DFT results

At the GGA-PBEsol level, tetragonal potassium sodium osmium oxide KNaOsO₄ [#82] shows a bulk modulus K of 18 GPa. According to HSE, orthorhombic calcium copper oxide Ca₃Cu₂O₅ [#71] has a formation energy from the elements of -1.98 eV per atom.